Computed values

formula	symmetry	case	method	average lateral strain [%]
Mn4SeTe3	R-3m	-0.75% uniaxial strain along [0001]	DFT-PBEsol	0.243
Ga4S3Se	P3m1	-1.2% uniaxial strain along [1-100]	PBE+D3(BJ)	0.268
O2Zr	P4_2/nmc	+1% uniaxial strain along [001]	DFT-PBEsol	-0.106
delafossite CuO2Rh	R-3m	+1.6% uniaxial strain along [1-100]	DFT (r2SCAN)	-0.435
C5NbTa2Ti2	R3m	-2% uniaxial strain along [0001]	DFT-PBEsol	0.492
CuGaO2	R3m	+1% uniaxial strain along [1-100]	DFT-PBEsol	-0.449
Hg2STe	R3m	+1.5% uniaxial strain along [11-20]	DFT (LDA)	-0.563
kesterite Cu2S4SnZn	-	+1.5% uniaxial strain along [001]	DFT-PBEsol	-0.584
Bi8SSe3	P3m1	+1.6% uniaxial strain along [0001]	DFT-PBE	-0.452
Li2MgMn3O8	R-3m	+2.4% uniaxial strain along [0001]	DFT-PBEsol	-0.346
YCr6Ge6	P6/mmm	-0.5% uniaxial strain along [0001]	DFT-PBEsol	0.108
Cd3Se2Te2Zn	P3m1	-3% uniaxial strain along [0001]	DFT-PBE	0.981